DFT results

compound; symmetry; system; theory; remark; result
C1 Nb1 Ti1; P-3m1, No. 164; superlattice period 4 + 4; DFT (PBEsol); -; DOS near EF (about ±0.4 eV) 0.748 states/eV per atom
Ni2 Ru3 Y1; P6/mmm, No. 191; -; DFT (r2SCAN); -; DOS near EF (about ±0.4 eV) 1.077 states/eV per atom
Cu1 Pd1 Sn1; I4/mmm, No. 139; -; hybrid DFT (HSE06); -; DOS near EF (about ±0.4 eV) 0.302 states/eV per atom
Ta4VWMn2; P4/mmm; 2 + 2 superlattice; mBEEF; -; DOS near EF (about ±0.4 eV) 0.733 states/eV per atom
Sb1 Sc1; P63/mmc, No. 194; -; mBEEF; -; DOS near EF (about ±0.4 eV) 0.201 states/eV per atom
C1 O1 Ti2; P4/mmm, No. 123; -; rMS-RPBEl; -; DOS near EF (about ±0.4 eV) 0.453 states/eV per atom
Fe1 Ir1 La2 Pd2 Sb4; P21/m, No. 11; superlattice period 2 + 2; mTASK; doubtful: the k-mesh, or the interpolation on it, may be too coarse; DOS near EF (about ±0.4 eV) 0.474 states/eV per atom
Cr1 Ir3; Pm-3m, No. 221; -; optPBE-vdW; -; "DOS near EF (about ±0.4 eV) 0.814 states/eV per atom; spin polarisation in the vicinity of the Fermi level 37.06 %; largest local magnetic moment (spin contribution) 1.742 μB; MAE (positive for easy axis) 0.000 meV/atom; magnetocrystalline anisotropy constant K (K > 0 for an easy axis) 0.000 MJ/m³; orbital moment of the most magnetic element 0.053 μB"